According to DFT-r2SCAN, orthorhombic MgSi [Pnma] has an incompressibility of 66 GPa.
At the r²SCAN+rVV10 level, AsOF [Pna21] shows an incompressibility of 12 GPa.
At the r²SCAN+rVV10 level, C6H4CuN2O10 [C2/c] shows an incompressibility of 28 GPa.
According to DFT-r2SCAN, monoclinic BaRhIn [P21/c] has an incompressibility of 32 GPa.
According to DFT-r2SCAN, Sc3AsSe [P21/m] has an incompressibility of 78 GPa.
According to r²SCAN+rVV10, Bi2Te [I41/amd] has an incompressibility of 49 GPa.
According to DFT-r2SCAN, monoclinic La2Ru2In [C2/c] has an incompressibility of 74 GPa.
At the DFT-r2SCAN level, rhombohedral Sc2Fe3Ga [R-3m] shows an incompressibility of 108 GPa.